According to derived from AMSET without the carriers' screening of phonons (r2SCAN's bands fitted to HSE06's, with spin-orbit coupling), and from the phonons' Boltzmann equation (r2SCAN+rVV10), Ag2InAlTe4 in I-4 has a ZT at optimal n-type doping (T = 300 K, calculated κ_L) of 0.087.
At the derived from AMSET without the carriers' screening of phonons (r2SCAN's bands fitted to HSE06's, with spin-orbit coupling), and from the phonons' Boltzmann equation (r2SCAN+rVV10) level, ZnBeTe2 in P-4m2 shows a ZT at optimal n-type doping (T = 300 K, calculated κ_L) of 0.0053.